formula  symmetry  case  functional  remark  result
decomposition of *HCOOH to *HCO and *OH on C₂H₅-modified Ru(10-15) (C₂H₅ coverage 5.9 nm⁻²)  -  simulation cell of 1.35 nm² in the surface plane  r²SCAN+rVV10//rev-vdW-DF2  the same calculation in rev-vdW-DF2 missed its lab check on clean surfaces' barriers; the layer rearranges into a higher form than its reference, and a lower one may exist; the layer has a lower arrangement that the search missed; the barrier may be too high, as the path starts above the reactants' lowest state; the search may have missed a lower arrangement of the layer  activation barrier relative to the adsorbed reactant 0.68 eV
gallium nitride (GaN)  -  point defect Wᵢ, charge +2, spin 1, about Cs symmetry, nucleus: Ga with 4 N at 1.91 to 2.00 Å, 2.86 Å from the atom with the most spin  PBEsol on HSE06 geometries  the isotropic part lacks core polarization  A_iso(⁶⁹Ga) 62.1 MHz; axial hyperfine coupling constant b of ⁶⁹Ga (with A∥ = a + 2b) 2.28 MHz
amorphous SiO2 with 4.1 OH per nm²  -  reaction O-H* + Si2Cl6 → O-SiCl3* + SiHCl3 (first ligand exchange; SiCl3 = trichlorosilyl), 1.45 nm² cell  transition-state theory on HSE06-D3(BJ)//r²SCAN+rVV10 with a ωB97M-V cluster correction  r2SCAN+rVV10 missed its lab check on barriers; a lower path may exist; one patch of a glass that a learned potential made  log_10 k(300 °C) for barrier crossing by the adsorbed reactant (k in s⁻¹) -2.4; log_10 k(400 °C) for barrier crossing by the adsorbed reactant (k in s⁻¹) -0.4
gas-phase dissociative ionization e⁻ + SbMe2(tBu) → SbMe(tBu) + CH3⁺ + 2 e⁻  -  -  B2GP-PLYP-D3(BJ)//ωB97X-D3(BJ)  not checked against measurements  reaction threshold energy from thermochemistry at 0 K 12.24 eV
In-substituted rutile TiO₂ (24-f.u. supercell, 2 In_Ti, 1 oxygen vacancy)  -  lowest-energy ordering found, stress-free lattice, symmetry P1, ideal rutile axes chosen so that a ≤ b, single domain, mechanically clamped response at 0 K  r²SCAN+rVV10 with PBEsol's Born charges and ε∞  this method missed its lab check; the rutile cell can't hold a distortion that may lower it; the cell is polar, so this may be a frozen ferroelectric's response; undoped rutile TiO2 comes out much too soft  secant permittivity along c between ±1 MV/cm 219; change in c-axis polarization on applying 1 MV/cm along c with the stiffer polarity 18.08 μC/cm²; W_st at 1 MV/cm (along c, stiffer sense) 7.85 J/cm³; induced polarization P_ind at E = 1 MV/cm (along c, softer polarity) 20.56 μC/cm²; electrostatic energy density stored under a field of 1 MV/cm applied in the softer sense of the c axis 9.18 J/cm³
TaC  Fm-3m  in tension along [111], other stresses relaxed  PBEsol  past the first instability in r2SCAN  true stress at 27.5% tensile strain 83.9 GPa; true stress at 30% tensile strain 84.8 GPa; true stress at 32.5% tensile strain 84.9 GPa; true stress at 35% tensile strain 85.1 GPa; true stress at 37.5% tensile strain 84.8 GPa; true stress at 40% tensile strain 82.5 GPa
aluminum arsenide (AlAs)  -  Hᵢ-O_{As} pair, charge +2, Cs symmetry, local vibrational mode: the 2nd highest of 7, a bend or wag of H across its bond to O  r2SCAN  -  ω_harm 1082 cm-1; harmonic wavenumber for a supercell of 64 lattice sites with single-k-point sampling 1088 cm-1; harmonic wavenumber with deuterium substituted for the hydrogen atom of the defect 790 cm-1; harmonic LVM frequency with the defect's ¹⁶O replaced by ¹⁸O 1079 cm-1
clean (001) face of TiSi₂ in the C54 structure  -  F atom (bonded to C; one of 7 alike) of intact adsorbed octafluorocyclobutane, coverage = 0.64/nm2  r²SCAN+rVV10  the thin slab distorts; the surface is metastable, as it has a lower form; at best metastable, as a reacted form is lower  F–C bond length 1.33 angstrom; vertical distance above the highest heavy atom of the adsorbate-free surface 6.0 angstrom
a shorted capacitor of polar (Pca21) Hf0.5Zr0.5O2 (001) between Ti-ended TiN(111) electrodes  -  8 cation planes thick, ordered alloy, rock-salt TiN strained to fit the film, abrupt single-domain model, polarization counted from cubic fluorite, with 1/2 O added and 1/2 H added for each outermost cation at its top interface, polarized away from the top interface  PBEsol on r²SCAN+rVV10 geometries  not checked against measurements; the film became distorted at an interface; the reference film became distorted at an interface  ΔΦ_Bn (top interface, vs. stoichiometric interface) -0.12 eV
a Si dangling bond (backed by two O and one Si) with added SH near the interface of SiO2 on Si(001) (model 2)  -  0.9 Å into the amorphous SiO2 from interface 1  r2SCAN  one site in one model; a nearby site is lower; a lower state of another sort isn't counted; the site was built around H, so may be tight; a lower structure may be missing; its depth differs with its charge; not checked against measurements  free-radical SH binding energy (positive for binding), total charge 0 unchanged 3.51 eV
amorphous In-Ga-Zn oxide (In:Ga:Zn = 10:1:1)  -  O atom (bonded to 3 In and 1 Zn; 3.62 Å from the defect) at an O vacancy holding two H (charge 0; as two H on metals; the missing O was bonded to 2 Ga and 1 Zn; nearest metals Ga at 1.6 Å, Ga at 2.1 Å, Zn at 2.1 Å, Ga at 3.2 Å and In at 3.5 Å)  HSE06 on r²SCAN geometries  such values missed their lab check; a learned potential made the glass; includes a lasting rearrangement of the glass  electric quadrupole coupling constant C_Q of the O-17 nucleus 1.44 MHz
pristine (0001) facet of β-phase Si₃N₄  -  surface N atom (bonded to 2 Si, and to Al of the adsorbate; 0.2 Å below the adsorbate-free surface's top heavy atom) beside intact adsorbed AlEt3, coverage = 0.67/nm2  HSE06 ΔSCF on r²SCAN+rVV10 geometries  its lab check passed, but had no case like this; the surface is metastable, as it has a lower form; at best metastable, as a reacted form is lower  N 1s core-level binding energy (CLBE, from the surface's pre-adsorption vacuum level, aligned to one measured peak) 403.02 eV; N 1s CLS relative to the substrate component 0.36 eV
an extra Ag atom in amorphous ZrSiO4  -  charge +2, Fermi level at mid-gap, mean over cells' lowest sites  PBEsol on r²SCAN geometries  not checked against measurements; a learned potential made the glass  dissolution energy relative to bulk Ag 2.68 eV; incorporation energy relative to an isolated Ag atom -0.40 eV
non-crystalline In–Ga–Zn oxide with [In]:[Ga]:[Zn] = 2:3:1  -  O atom (bonded to 1 In and 2 Ga; 3.51 Å from the defect) at interstitial H (charge +1; as a hydroxyl; nearest metals Ga at 2.3 Å, Ga at 2.5 Å, Ga at 2.5 Å, Ga at 2.9 Å and Zn at 3.0 Å)  LAK on r²SCAN geometries  such values missed their lab check; a learned potential made the glass; includes a lasting rearrangement of the glass  electric quadrupole coupling constant C_Q of the O-17 nucleus 4.77 MHz
titanium (Ti)  P6₃/mmc  Pd solute  PBEsol on r²SCAN geometries  the same calculation in r2SCAN missed its lab check; this route is in doubt  equilibrium activation energy for diffusion by the interstitial mechanism, relative to its most stable site 2.46 eV
beta-gallium oxide  C2/m  Oᵢ-Ge_{Ga} pair, charge 0, spin 1/2, on the Ga site with 4 O at a mean 1.84 Å, about C1 symmetry, nucleus: O with 1 Ge at 1.80 Å and 2 Ga at 1.92 to 1.94 Å, 2.47 Å from the atom with the most spin  DD-PBE0 on HSE06 geometries  this charge is never the stable one  ¹⁷O isotropic hyperfine coupling constant -9.88 MHz; anisotropic part b of the ¹⁷O hyperfine interaction (A∥ = a_iso + 2b) -5.14 MHz; oxygen-17 quadrupole coupling constant (QCC) 6.45 MHz; integrated spin magnetization in the atom's Voronoi volume 0.026 electrons
the reaction I2* → 2 I* on Al-terminated D023-ZrAl3(110)  -  -  harmonic transition-state theory on rev-vdW-DF2  this method missed its lab check on barriers; no saddle was found on the path  log10 of the forward rate constant in s⁻¹ at 200 °C 13.0; log10 of the forward rate constant in s⁻¹ at 300 °C 13.1; log10 of the forward rate constant in s⁻¹ at 400 °C 13.1; base-10 logarithm of the per-site reverse rate constant in s⁻¹ at 300 °C and unit coverages -8.2; log10 of the reaction probability per gas-surface collision at 300 °C 0.0
amorphous indium gallium oxide with an atomic In:Ga ratio of 2:1  -  Ga atom (with a share of the trapped electrons; neighbours O at 1.90, 2.00 and 2.06 Å; H at 1.79 Å; nearest metal In at 2.75 Å; 1.5 Å from the defect) at an O vacancy holding one H (charge -1; as H on metal; the missing O was bonded to 2 In and 1 Ga; nearest metals Ga at 1.5 Å, In at 2.0 Å, In at 2.6 Å, In at 3.2 Å and Ga at 3.2 Å)  r2SCAN  such values missed their lab check; a learned potential made the glass; it may ionize in a larger cell; metals trap two of the electrons, and in HSE06 such forms are almost never as stable as charge +1  ⁷¹Ga quadrupole coupling constant (C_Q) -12.4 MHz; asymmetry parameter of the nuclear quadrupole interaction 0.49
α-quartz germanium dioxide  -  point defect Mg_{Ge}, total magnetization (μB): 4 for q = +2, 3 for q = +1, metastable minimum for q = +1  HISS + one-dimensional multiphonon theory with HSE06 coupling  it has rearranged away from the named sites; the same atoms are lower as another defect; the spin is unsure; a real capture probably passes through an excited state; the repulsion is overstated; such values missed their lab check badly, and real capture can be far faster  direct multiphonon hole capture cross-section at room temperature, charge state +1 1.2e-23 cm²
amorphous gallium zinc oxide with an atomic Ga:Zn ratio of 1:1  -  Zn atom (bonded to 4 O at 1.89 to 1.99 Å), quenched, defect-free, sample ID 3  r²SCAN with semicore states  such values missed their lab check; a learned potential made the glass  ⁶⁷Zn quadrupolar coupling constant C_Q -10.8 MHz
reaction IrCl* → Ir* + Cl* on Al/Ir-terminated IrAl(110) precovered with 3.9 I per nm²  -  simulation cell of 1.02 nm² in the surface plane  rev-vdW-DF2  -  transition-state Ir–Cl bond length for the bond being broken 2.91 angstrom; modulus of the imaginary harmonic frequency of the transition structure on a rigid slab 85 cm-1; net adsorbate charge at the transition state from Bader analysis -1.49 e; ZPE correction to the forward barrier -0.02 eV
complex of Hf(N(CH₃)₂)4 with CH₃ formed ahead of the gas-phase abstraction Hf(N(CH₃)₂)4 + CH₃ → Hf(CH₃NCH₂)(N(CH₃)₂)3 + CH₄  -  S = 1/2  ωB97X-D3(BJ)  -  ΔS(298 K, 1 bar) relative to separated reactants -105.4 J/(mol K); overall charge on the first reactant's atoms by Hirshfeld (stockholder) partitioning -0.02 e; net spin population on the first reactant fragment 0.05
the reaction MoHCp(CO)3* → MoHCp(CO)2* + CO* on Mo(110) precovered with 9.1 NH per nm²  -  1.75 nm² cell  optB88-vdW//rev-vdW-DF2  the same calculation in rev-vdW-DF2 missed its lab check on clean surfaces' barriers; an adsorbed state may be short-lived; it may split as it lands; the layer has a lower arrangement that the search missed  activation barrier relative to the adsorbed reactant 0.24 eV
Hf  P63/mmc  in shear on (0001) along [1-100], other stresses relaxed  r2SCAN  -  normal strain ε_n across the shear plane at γ = 1.4% 0.0 %; normal strain ε_n across the shear plane at γ = 3.5% 0.1 %; normal strain ε_n across the shear plane at γ = 7% 0.2 %; normal strain ε_n across the shear plane at γ = 10.5% 0.5 %; normal strain ε_n across the shear plane at γ = 12.2% 0.7 %; normal strain ε_n across the shear plane at γ = 14% 0.9 %
aqueous-phase F⁻ attack that cleaves the Si–N bond of the SiN_x model cluster SiF₃-NHSiH₃  -  extra explicit waters: 6, etchant: 1 M, mechanism: associative  r²SCAN-D4/SMD//B3LYP-D4  this method missed its lab check; another path, with a much lower barrier, may be taken instead; ωB97M-V's Si-N barriers are far below those from measured etch rates  ΔG‡(25 °C, largest rise from reactants or any earlier minimum) 28.0 kJ mol⁻¹; base-10 logarithm of the per-bond Eyring rate in s⁻¹ at 25 °C and an etchant concentration of 1 mol L⁻¹ 7.9
hydroxylated monoclinic HfO2(001), with 7.6 bridging OH per nm², then modified (OH replaced by F: 0.9 per nm²)  -  recoil ejection of Hf from the surface, outward normal kick of 17.22 eV, Hf site with 5 Hf-O and 1 Hf-F bonds to the surface, 1.75 Å down from the uppermost atom, 1.06 nm² surface cell at 0 K, one trajectory  r²SCAN molecular dynamics  may be off, as the trajectory didn't conserve energy well  potential energy gain after 13.3 fs 2.24 eV; potential energy gain after 25.3 fs 4.21 eV; potential energy gain after 40.3 fs 6.26 eV; potential energy gain after 58.3 fs 8.07 eV; potential energy gain after 77.8 fs 9.38 eV; potential energy gain after 103.3 fs 10.45 eV
niobium disilicide (NbSi₂)  P6₂22  point defect Ge_{Nb}  PBEsol on r²SCAN geometries  not checked against measurements  heat of solution of germanium (references: bulk Ge and bulk Nb) 4.69 eV
non-crystalline In–Ga–Zn oxide with [In]:[Ga]:[Zn] = 1:4:1  -  O atom (bonded to 2 Ga and 1 Zn at 1.83 to 1.96 Å), quenched, defect-free, sample ID 3  r²SCAN with semicore states  such values missed their lab check; a learned potential made the glass  electric quadrupole coupling constant C_Q of the O-17 nucleus 5.46 MHz
SiHCl3 adsorbed on Ni/Si-terminated NiSi(111) precovered with 1.9 dmap per nm²  -  1.54 nm² cell, dmap: 1-dimethylamino-2-propoxide  rev-vdW-DF2  this method missed its lab check on clean surfaces; the layer has a lower arrangement that the search missed; the clean surface's cell may differ in width  weakening of adsorption relative to the clean surface (positive if weaker) 0.01 eV
dissociation of adsorbed CH₃CH₂CH₃ into CH₃CH₂CH₂* and H* on Al-terminated NiAl(100)  -  -  harmonic transition-state theory on RPBE//rev-vdW-DF2  -  base-10 logarithm of the per-site reverse rate constant in s⁻¹ at 300 °C and unit coverages -0.2; log10 of the reaction probability per gas-surface collision at 300 °C -13.2
germanium (Ge)  -  point defect Cu_{Ge}, at the measured lattice, charge -2, spin 1/2, about Cs symmetry, nucleus: Ge with 4 Ge at 2.45 to 2.47 Å, 5.95 Å from the atom with the most spin, mean of 2 alike  DD-PBE0 on HSE06 geometries  probably depends on the cell's size; sensitive to the k-mesh  integrated spin magnetization in the atom's Voronoi volume 0.035 electrons
a Si vacancy near the interface of pseudomorphic Si0.75Ge0.25 on Si(001)  -  3.4 Å into the Si from interface 1  HSE06  one site in one model; one charge is only metastable; a nearby site is lower; a lower state of another sort isn't counted; this method missed its lab check  +1/0 trap level above the Si₀.₇₅Ge₀.₂₅ valence band edge -0.10 eV